DFT results

DFT (PBEsol) gives a boron-on-carbon substitution in Hf2Ti2CN3 [P4/mmm, tetragonal] (1 in 4) an energy of substitution of 0.62 eV.